DFT results

compound; case; method; remark; result
dissociation of aqueous [La(OH)(H2O)7]²⁺ into [La(OH)2(H2O)6]⁺ and H⁺; -; ωB97M-V/SMD//B3LYP-D4 with 12 explicit outer waters; "this method missed its lab check; the method's mean absolute error on like measurements is 1.6 log units"; "pKa value at 25 °C 9.7; ΔrG⦵(25 °C) 55.6 kJ/mol"
loss of H⁺ and H2O from the neutral complex [WO(C4H4O6)(OH)2(H2O)] to form [WO2(C4H4O6)(OH)]⁻ in water; ligand, in any protonation state: L-tartrate; LC-ωPBE-D3(BJ)/SMD//B3LYP-D4 with no outer waters and a literature proton hydration energy; "the same calculation in ωB97M-V/SMD missed its lab check; the method's mean absolute error on like measurements is 4.1 log units"; pKa value at 25 °C -0.7
H⁺ dissociation from aqueous [Zr(OH)5(H2O)]⁻ to form [Zr(OH)6]²⁻; -; r2SCAN-D4/SMD//B3LYP-D4 with no outer waters and a literature proton hydration energy; "the same calculation in ωB97M-V/SMD missed its lab check; the method's mean absolute error on like measurements is 4.0 log units"; pKa value at 25 °C 15.1
protolytic equilibrium [Hf(HO2)(OH)3(H2O)2] ⇌ [Hf(O2)(OH)3(H2O)2]⁻ + H⁺ in aqueous medium; ligand, in any protonation state: peroxide; r2SCAN-D4/SMD//B3LYP-D4 with 12 explicit outer waters; "the same calculation in ωB97M-V/SMD missed its lab check; the method's mean absolute error on like measurements is 2.6 log units"; pKa value at 25 °C 4.1